DFT results

lithium zinc thiophosphate (space group I-4); r²SCAN, of the electrons alone; refractive index (RI): 2.128